Simulation summary

Compound & Symmetry & Theory & Result \\
\hline
ScGaIn2O6 & R3 & SevenNet-l3i5 (machine-learned potential) & Voigt–Reuss–Hill shear modulus 67.35 GPa; polycrystalline Young's modulus (Hill) 177.6 GPa; Γ-point frequency of the computational cell's topmost phonon branch 610.9 cm^-1; enthalpy of mixing ΔH$_{mix}$ from the R3c end members ScInO$_3$ and GaInO$_3$ 4.376 meV/atom; Hill-averaged Poisson ratio 0.319; isotropic aggregate V$_P$ 6.453 km s⁻¹ \\
orthorhombic W$_2$MoSi$_6$ & C222 & MACE-MPA-0+D3(BJ) (machine-learned potential) & Voigt–Reuss–Hill shear modulus 201.9 GPa; polycrystalline Young's modulus (Hill) 501.2 GPa; Hill-averaged Poisson ratio 0.241; isotropic aggregate V$_P$ 8.156 km s⁻¹; transverse wave speed c$_T$ in a polycrystalline solid 4.763 km s⁻¹; Debye temperature from elastic wave velocities 667.1 K \\